hydroxylated α-cristobalite SiO₂(101) (single silanols, 4.9 OH/nm²), C atom (in a molecule with no bond to the surface; bonded to 4 C) of intact adsorbed tBuCOOH, adsorbed at a surface density of 0.61 × 10¹⁴ per cm² | HSE06 ΔSCF on r²SCAN+rVV10 geometries (remark: its lab check passed, but had no case like this) | C 1s core-level binding energy (CLBE, from the surface's pre-adsorption vacuum level, aligned to one measured peak) 291.33 eV